Computed values

Cu$_{2}$Sb$_{2}$S$_{5}$ (No. 12) was studied in r²SCAN+rVV10, where its absorptive part of the interband relative permittivity at 0.5 eV equals 20, its absorptive part of the interband relative permittivity at 0.75 eV equals 13, its absorptive part of the interband relative permittivity at 1 eV equals 8.3, its absorptive part of the interband relative permittivity at 1.25 eV equals 7.7, its absorptive part of the interband relative permittivity at 1.5 eV equals 5.9 and its absorptive part of the interband relative permittivity at 2 eV equals 4.9.